hybrid DFT (HSE06) gives Si at the Ga position next to a P-site vacancy in GaP (charge +1, spin 1/2, about Cs symmetry, nucleus: Si with 3 P at 2.29 Å, part of the defect and with the most spin) (remark: this charge is never the stable one; the isotropic part lacks core polarization) a weakest principal silicon-29 hyperfine coupling of -578 MHz, a ²⁹Si A-tensor principal component of second-largest magnitude of -578 MHz and a silicon-29 hyperfine interaction along the principal axis of strongest coupling of -693 MHz.
hybrid DFT (HSE06) gives a Ga substitutional next to a Co interstitial in Si (charge 0, spin 1, about C3v symmetry, nucleus: Si with 4 Si at 2.35 to 2.36 Å, 4.52 Å from the atom with the most spin, mean of 3 alike) (remark: the isotropic part lacks core polarization) a weakest principal silicon-29 hyperfine coupling of -3.36 MHz, a ²⁹Si A-tensor principal component of second-largest magnitude of -3.49 MHz and a silicon-29 hyperfine interaction along the principal axis of strongest coupling of -4.77 MHz.
hybrid DFT (HSE06) gives Ni at the Si position in sinoite (Si<sub>2</sub>N<sub>2</sub>O) (charge -2, spin 1, about C1 symmetry, nucleus: Si with 1 O at 1.65 Å and 3 N at 1.65 to 1.76 Å, 2.99 Å from the atom with the most spin) (remark: the isotropic part lacks core polarization) a weakest principal silicon-29 hyperfine coupling of 1.84 MHz, a ²⁹Si A-tensor principal component of second-largest magnitude of 2.81 MHz and a silicon-29 hyperfine interaction along the principal axis of strongest coupling of 3.44 MHz.
hybrid DFT (HSE06) predicts that La at the Zr position in zircon-type ZrSiO<sub>4</sub> (charge +1, spin 1, about C1 symmetry, nucleus: Si with 4 O at 1.60 to 1.65 Å, 1.65 Å from the atom with the most spin) (remark: the defect's images may have set the spin's place; the isotropic part lacks core polarization) has a weakest principal silicon-29 hyperfine coupling of 11.3 MHz, a ²⁹Si A-tensor principal component of second-largest magnitude of 12.7 MHz and a silicon-29 hyperfine interaction along the principal axis of strongest coupling of 13.1 MHz.
hybrid DFT (HSE06) gives P at the Si position next to S at the O position in alpha-quartz SiO<sub>2</sub> (charge 0, spin 1/2, about C1 symmetry, nucleus: Si with 3 O at 1.61 to 1.62 Å and 1 S at 2.06 Å, 3.32 Å from the atom with the most spin) (remark: this charge is never the stable one; the isotropic part lacks core polarization) a weakest principal silicon-29 hyperfine coupling of -8.14 MHz, a ²⁹Si A-tensor principal component of second-largest magnitude of -8.32 MHz and a silicon-29 hyperfine interaction along the principal axis of strongest coupling of -13.3 MHz.
hybrid DFT (HSE06) gives antisite C on the Si sublattice next to antisite C on the Si sublattice in 3C-SiC in F-43m (3C polytype, charge +1, spin 1/2, about Cs symmetry, nucleus: Si with 4 C at 1.87 to 1.90 Å, 1.9 Å from the atom with the most spin, mean of 2 alike) (remark: the isotropic part lacks core polarization) a weakest principal silicon-29 hyperfine coupling of 30.9 MHz, a ²⁹Si A-tensor principal component of second-largest magnitude of 31.0 MHz and a silicon-29 hyperfine interaction along the principal axis of strongest coupling of 33.7 MHz.
hybrid DFT (HSE06) predicts that Re at the Si position in zinc-blende SiGe (an ordered alloy, charge 0, spin 1/2, about D2d symmetry, nucleus: Si with 4 Ge at 2.40 Å, 7.85 Å from the atom with the most spin, mean of 4 alike) (remark: the isotropic part lacks core polarization) has a weakest principal silicon-29 hyperfine coupling of 1.29 MHz, a ²⁹Si A-tensor principal component of second-largest magnitude of 1.31 MHz and a silicon-29 hyperfine interaction along the principal axis of strongest coupling of 1.83 MHz.